With rVV10, we obtain for beta-GaSe [P63/mmc] (remark: doubtful: it includes the strain energy of another functional's geometry) a formation enthalpy of -0.5 eV per atom. Measurements on GaSe (phase not stated) find a formation enthalpy of -38.5 kcal/mol, or -0.835 eV/atom (298 K).
Calculations on a sheet of BiSbS3 with HSE06@PBE yield a computed energy gap of 1.2 eV.
With r²SCAN, we obtain for GeSi3O8 [P-4] (+1.5% (001) biaxial strain, out-of-plane dimension fixed) a computed minimum direct band gap of 5.847 eV.
Calculations on MgCo6Ge3Si3 [P-6m2] with PET-OMat-S (machine-learned potential) yield a Hill shear modulus of 89.06 GPa, a polycrystalline Young's modulus (Hill) of 226.5 GPa, a C11 of 267.9 GPa, a C12 of 97.03 GPa, a C13 of 91.85 GPa and a C33 of 415.3 GPa.
With MACE-MPA-0 (machine-learned potential), we obtain for VHI [P6_3/mmc] (at 4 gigapascals) a volume of 21 A^3/atom.
With GGA-PBEsol, we obtain for a sheet of CuCl a computed energy gap of 1.4 eV.
Calculations on zircon-type LuVO4 (uniaxial strain ∥ [001]: +4.5%) with r²SCAN yield a m_e* of 1.20 m₀.
Calculations on Sc2InGaO6 [R3] (under biaxial strain of +1.5% in the (0001) plane) with GGA-PBE yield a unit cell dimension a of 5.413 Å, a cell length c of 14.13 Å, a mass per unit volume of 5.146 g cm⁻³, a ⟨d_NN⟩ of 2.054 Å, a shortest center-to-vertex distance in the Sc coordination polyhedron of 2.079 Å and a maximum first-shell bond length around scandium of 2.217 Å.
With PET-OMAD-S (machine-learned potential), we obtain for RbLiTa2O6 [Pmm2] (-1% uniaxial strain along [100]) a strain energy per atom of 1.421 meV/atom and an axial stress under uniaxial loading (tensile positive) of -3.387 GPa.
Calculations on a two-dimensional crystal of MoS2 (biaxially strained in plane by +3.6%) with REBO (force field) (remark: without LO-TO splitting) yield a highest phonon wavenumber at q = 0 (without LO–TO splitting) of 491 1/cm.
Calculations on InGaAlSb3 [P3m1] with LDA (remark: doubtful: it includes the strain energy of another functional's geometry) yield a formation enthalpy of -0.1 eV per atom.
Calculations on SrAl2ZrO6 [P4/mmm] (at 4 gigapascals) with r²SCAN yield a volume of 10 A^3/atom.
With GGA-PBE, we obtain for NaInO2 [R-3m] (remark: doubtful) a lowest Γ-point phonon frequency excluding acoustic modes (imaginary reported as negative) of 138.5 1/cm.
Calculations on Cr2WHfN4 [P3m1] (-3% biaxial strain in the (0001) plane) with r²SCAN (remark: doubtful) yield a density of states within about 0.4 eV of the Fermi energy of 0.468 states/eV per atom, a strain energy per atom of 38.08 meV/atom and an average in-plane normal stress (+ tensile, − compressive) of -21.88 GPa.
With vdW-DF-cx, we obtain for TaW2SnSe3S5 [P3m1] (under biaxial strain of +2.4% in the (0001) plane) (remark: doubtful: it includes the strain energy of another functional's geometry) a strain energy per atom of 10.40 meV/atom.
With GGA-PBE, we obtain for TaNb6C7 [R-3m] (uniaxial strain ∥ [11-20]: +1%) a volume of 11 A^3/atom.